crystal; case; functional; remark; Wiberg bond order of the Sc–hydroxide bond; WBI_min(Sc–OH2); maximum Sc–OH₂ Wiberg bond index
aqueous [Sc(OH)2(H2O)4]⁺; octahedral, singlet; ωB97M-V/SMD//B3LYP-D4 with no outer waters; a structure keeps a stray imaginary mode; 0.81; 0.27; 0.32